Calculations on MoTcGe₂Si₂ (P2₁/c) with r²SCAN yield a G of 104 GPa and a modulus of elasticity in tension of 264 GPa.

With r²SCAN+U, we obtain for NiAl₄GeO₉ (P1̄) a G of 138 GPa and a modulus of elasticity in tension of 348 GPa.

With r²SCAN, we obtain for the (110) surface of FePd (P4/mmm) a vacuum work function of 4.73 eV.

Calculations on RhPdAl₂ (R3̄m) with r²SCAN yield a mean atomic volume of 13.7 Å3/atom.

With r²SCAN+U, we obtain for Ni₉V₂O₁₂ (C2/m) a mean atomic volume of 9.5 Å3/atom.

Calculations on La₁₂AgIr₅O₃₆ (P1̄) with r²SCAN yield a G of 37 GPa and a modulus of elasticity in tension of 96 GPa.

With r²SCAN, we obtain for NaSr₂SbO₄ (Pmn2₁) a mean atomic volume of 16.4 Å3/atom.

With r²SCAN+rVV10, we obtain for HgNb₂Mo₆P₄Se₈ (P6̄m2) (non-spin-polarized) an E_f of -0.75 eV atom⁻¹.

With r²SCAN+rVV10, we obtain for Ba₂SrLa₅Ir₂Ga₁₀ (R3̄m) an E_f of -0.69 eV atom⁻¹.

Calculations on Lu₂WO₆ (P2/c) with r²SCANh yield a theoretical smallest direct band-gap energy Eg,dir of 4.49 eV, a theoretical band-gap energy (incl. SOC) of 4.39 eV, a calculated density of 9.79 g cm⁻³ and an energy above the convex hull of competing phases of -49 meV atom⁻¹.

Calculations on Sr₂CaCd₂As₂Se₂ (R3̄m) with DD-RSH-CAM with spin-orbit coupling yield a theoretical energy gap of 1.94 eV.

Calculations on Tl2Te (P-3m1) with r²SCAN+rVV10 yield a calculated density of 8.60 g cm⁻³, an energy above the convex hull of competing phases of 27 meV atom⁻¹ and a cohesive energy of the solid of 2.72 eV atom⁻¹. When Tl2Te (C2/c) is measured, the cohesive energy is 2.22 eV per atom (heats of formation).